Computed values

pristine RuAl(110), surface Ru atom (bonded to 6 Al and 4 Ru, and to Cl of the adsorbate; level with the adsorbate-free surface's top heavy atom; one of 2 alike) beside reacted SiMe2Cl2 (split into C2H6Si (on Ru) and 2 × Cl (on Al and Ru)), coverage 1.00 per nm² by PBEsol ΔSCF on r²SCAN+rVV10 geometries (remark: its lab check passed, but had no case like this; other products may be lower) -> core-level Ru 3d5/2 binding-energy shift (relative to the substrate's own line) -0.08 eV
Mo(110) surface with a 1/2 ML (2×1) oxygen overlayer in threefold sites, Ru atom (bonded to 7 C) of intact adsorbed tricarbonyl(2,3-dimethylbutadiene)ruthenium, coverage 0.89 per nm² by RPBE ΔSCF on r²SCAN+rVV10 geometries (remark: not checked against measurements; at best metastable, as a reacted form is lower; less sure for a transition metal in a compound) -> core-level Ru 3d5/2 binding-energy shift (relative to Ru bonded to 7 C in gaseous Ru(dmbd)(CO)3, after adding the adsorbate-free surface's work function) -1.67 eV
bare Pt(111), Ru atom (in O3Ru; bonded to 3 O, and to Pt of the surface) of the adsorbed product of the step RuO4 → RuO3* + O*, coverage 0.94 per nm² by RPBE ΔSCF on r²SCAN+rVV10 geometries (remark: not checked against measurements; the program warned about the relaxation's electronic state; the product may have lower forms; less sure for a transition metal in a compound) -> core-level Ru 3d5/2 binding-energy shift (relative to Ru bonded to 4 O in gaseous RuO4, after adding the adsorbate-free surface's work function) -7.29 eV
O-precovered Ru(0001) (0.25 ML, hcp sites, 2×2), Ru atom (bonded to 10 C) of intact adsorbed RuCp2, coverage 0.99 per nm² by PBEsol ΔSCF on r²SCAN+rVV10 geometries (remark: not checked against measurements; less sure for a transition metal in a compound) -> core-level Ru 3d5/2 binding-energy shift (relative to Ru bonded to 10 C in gaseous RuCp2, after adding the adsorbate-free surface's work function) -0.32 eV
OH-terminated α-cristobalite SiO2(101) bearing 4.9 single Si–OH groups per square nanometer, Ru atom (in HRu; bonded to H, and to 3 O of the surface) of the adsorbed product of the step O-Ru(C5H5)* + H2 → O-RuH* + CpH (earlier: RuCp2 binds at O-H and loses Cp as CpH), coverage 0.61 per nm² by HSE06 ΔSCF on r²SCAN+rVV10 geometries (remark: not checked against measurements; the product may have lower forms; about the mean of a spin-split line; less sure for a transition metal in a compound) -> core-level Ru 3d5/2 binding-energy shift (relative to Ru bonded to 10 C in gaseous RuCp2) 0.83 eV
gaseous tricarbonyl(1,3-cyclohexadiene)ruthenium (Ru(chd)(CO)3), Ru atom (bonded to 7 C), isolated molecule by HSE06 ΔSCF on r²SCAN+rVV10 geometries (remark: its lab check passed, but lacked some of these elements; less sure for a transition metal in a compound) -> core-level Ru 3d5/2 binding-energy shift (relative to Ru bonded to 10 C in gaseous RuCp2) 1.50 eV